* Sr₂CN₂F₂ (112̄0) surface [P3̄m1], film 6.0 angstroms in thickness: GGA-PBEsol surface energy per unit area 0.58 J m-2
* Zr₈CO₃ [C2/m], V(Zr)⁰ (site 1 of 3), periodic cell with 36 atoms: GGA-PBEsol DOS near E_F (about ±0.4 eV) 0.683 states/eV per atom